First-principles data

- gaseous Sn(OH)3, name: trihydroxotin: ωB97M-V without VV10//ωB97X-D3(BJ) dipole moment 1.13 D
- P replacing Al at the coincidence heterointerface of RuAl(110) and the Si-terminated (111) face of 3C-SiC, preferred site, area per solute 1.64 nm², surface cell ratio 13:20, relative rotation 16.1°, residual SiC strain 0.8% / -1.3%: r²SCAN (remark: an idealized interface, with no sites tried inside the SiC; the host has moments that may be an artifact) shortest P-Ru distance from the solute 2.37 Å, shortest P-Si distance from the solute 2.46 Å, shortest P-Al distance from the solute 2.94 Å, Bader charge of the P solute -0.63 e, Voronoi volume of the P solute 13.0 Å³